First-principles data

formula & symmetry & case & functional & remark & result \\
\hline
zinc-blende GaAs & F-43m & Au on Ga's site, charge -2, no free-carrier scattering, 1e20 defects/cm³ & HSE06 (partly with r²SCAN force constants) + T-matrix and Boltzmann transport & the same calculation in r2SCAN missed its lab check on dopants that give free carriers; the defect's scattering is probably a little low; from a small supercell, whose images affect the defect strongly & average phonon-defect scattering rate at 0.5 THz 0.073 ns⁻¹; average phonon-defect scattering rate at 1 THz 7.1 ns⁻¹; average phonon-defect scattering rate at 1.5 THz 62 ns⁻¹; average phonon-defect scattering rate at 2 THz 38 ns⁻¹; average phonon-defect scattering rate at 3 THz 61 ns⁻¹; average phonon-defect scattering rate at 4 THz 14 ns⁻¹ \\
diamond cubic Si & Fd-3m & Sc on Si's site, charge +1, Sc relaxed off the site, no free-carrier scattering, 1e20 defects/cm³ & HSE06 (partly with r²SCAN force constants) + T-matrix and Boltzmann transport & the same calculation in r2SCAN missed its lab check on dopants that give free carriers; rough, as its electronic state depends on the k-points; rough, as it relaxed to another structure than r2SCAN's; that move may be an artifact of one k-point; rough, as its distortion may be an artifact of one k-point & average phonon-defect scattering rate at 1 THz 0.94 ns⁻¹; average phonon-defect scattering rate at 1.5 THz 7.9 ns⁻¹; average phonon-defect scattering rate at 2 THz 230 ns⁻¹; average phonon-defect scattering rate at 3 THz 180 ns⁻¹; average phonon-defect scattering rate at 4 THz 230 ns⁻¹; average phonon-defect scattering rate at 6 THz 170 ns⁻¹ \\
beta-Ga2O3 & C2/m & point defect Al_Ga, tetrahedrally coordinated Ga site, neutral charge state, defect density 1×10^20 cm^-3 & HSE06 (partly with r²SCAN force constants) + T-matrix and Boltzmann transport & the same calculation in r2SCAN missed its lab check; the longest shear waves are probably too slow & average phonon-defect scattering rate at 1 THz 0.037 ns⁻¹ \\
zinc-blende Ge0.5Si0.5 & - & point defect Ga_Si, ordered structure, -1 charge state, defect concentration 1×10²⁰ cm⁻³, electron-phonon scattering neglected & r²SCAN + T-matrix and Boltzmann transport & this method missed its lab check on dopants that give free carriers; the real, disordered material conducts heat much less well & average phonon-defect scattering rate at 0.5 THz 0.0048 ns⁻¹; average phonon-defect scattering rate at 1 THz 0.092 ns⁻¹; average phonon-defect scattering rate at 1.5 THz 0.71 ns⁻¹; average phonon-defect scattering rate at 2 THz 6.1 ns⁻¹; average phonon-defect scattering rate at 3 THz 60 ns⁻¹; average phonon-defect scattering rate at 4 THz 31 ns⁻¹ \\